When ordered Hg₀.₅Zn₀.₅Te in No. 31 is calculated with r²SCAN+rVV10, the elastic constant C44 is 25.6 GPa, the elastic constant C55 is 26.0 GPa and the elastic constant C66 is 10.8 GPa. We ran r²SCAN+rVV10 on C₁₂H₁₂N₂Te₂ in No. 2 and found that its elastic constant C44 is 4.5 GPa, its elastic constant C55 is 10.2 GPa, its elastic constant C66 is 6.7 GPa, its elastic constant C14 is -0.2 GPa, its elastic constant C15 is -1.4 GPa and its elastic constant C16 is -3.2 GPa.